DFT results

Crystal & System & Functional & Remark & Result \\
\hline
reaction Ta((CH3)3CN)(N(CH3)2)3(NH3)* → Ta((CH3)3CN)(N(CH3)2)3* + NH3* on N-terminated ε-TaN(10-11) & - & rev-vdW-DF2 & this method missed its lab check & activation energy from the adsorbed reactant 0.32 eV \\
dissociation of Al(N(CH3)2)Cl2* into AlCl2* and N(CH3)2* on Al-terminated RuAl(100) & - & RPBE//rev-vdW-DF2 & - & activation energy from the adsorbed reactant 1.15 eV; E_TS relative to the gas-phase reactant -0.52 eV \\
MoO(NH)Cl2* → MoOCl2* + NH* on the Mo/N-terminated β-Mo2N(001) surface & - & r2SCAN+rVV10//rev-vdW-DF2 & the same calculation in rev-vdW-DF2 missed its lab check & activation energy from the adsorbed reactant 1.48 eV \\
elementary step WCl3* + * → WCl2* + Cl* on W(110) & - & optB88-vdW//rev-vdW-DF2 & the same calculation in rev-vdW-DF2 missed its lab check; the barrier may be far too high, as the path may not begin at the reactant's lowest pose; further bonds break past the saddle & activation energy from the adsorbed reactant 0.61 eV \\
elementary step CH2CHCHCH* + * → CH2CHCHC* + H* on Rh(111) & - & optB88-vdW//rev-vdW-DF2 & the same calculation in rev-vdW-DF2 missed its lab check & activation energy from the adsorbed reactant 0.47 eV \\
surface reaction Mo(CH2CHCH2)(CO)2_ads → Mo(CH2CHCH2)(CO)_ads + CO_ads over Mo(321) & - & RPBE//rev-vdW-DF2 & the saddle has no imaginary mode on a rigid slab & activation energy from the adsorbed reactant 0.60 eV \\
reaction Al(CH3)2(Cp)* → Al(CH3)(Cp)* + CH3* on Al/Sc-terminated Al3Sc(111) & - & optB88-vdW//rev-vdW-DF2 & the same calculation in rev-vdW-DF2 missed its lab check & activation energy from the adsorbed reactant 0.46 eV; E_TS relative to the gas-phase reactant -0.95 eV \\
SiClF_ad → SiCl_ad + F_ad on PtSi (011) (Si-terminated, axes b < a < c) & - & optB88-vdW//rev-vdW-DF2 & the same calculation in rev-vdW-DF2 missed its lab check & activation energy from the adsorbed reactant 0.68 eV \\
bond scission of adsorbed Al(CH3)2ClI that gives Al(CH3)ClI* and CH3* on the Al-terminated (110) surface of Al3Ti & - & rev-vdW-DF2 & this method missed its lab check; further bonds break past the saddle & activation energy from the adsorbed reactant 1.09 eV \\
reaction Ni(iPr-amd)* → Ni(CH3CH(CH3)NC(CH2)NCH(CH3)CH3)* + H* on Ni/Si-terminated NiSi(111) & iPr-amd: N,N'-diisopropylacetamidinate & r2SCAN+rVV10//rev-vdW-DF2 & the same calculation in rev-vdW-DF2 missed its lab check & activation energy from the adsorbed reactant 1.59 eV \\
CH3NH2* → CH3* + NH2* reaction on silicon-terminated IrSi(011) (axes b < a < c) & - & RPBE//rev-vdW-DF2 & - & activation energy from the adsorbed reactant 1.98 eV; E_TS relative to the gas-phase reactant 1.05 eV \\
the reaction Ru(cymene)(tmm)* → Ru(CH2C(CH)CH2)(cymene)* + H* on Ru(0001) & cymene: p-cymene, tmm: trimethylenemethane & r2SCAN+rVV10//rev-vdW-DF2 & the same calculation in rev-vdW-DF2 missed its lab check; the path may rise further; only an estimate, as no saddle converged & activation energy from the adsorbed reactant 0.63 eV; E_TS relative to the gas-phase reactant -1.65 eV \\